Within DD-PBE0 on HSE06 geometries, Nb on Zr's site next to Y on Zr's site in monoclinic ZrO2 in P21/c (charge +1, spin 1/2, about C1 symmetry, nucleus: Zr with 7 O at 2.03 to 2.34 Å, 2.17 Å from the atom with the most spin) is found to have an e²qQ/h (⁹¹Zr) of 24.4 MHz and a net unpaired spin inside the atomic Voronoi polyhedron of -0.015 electrons.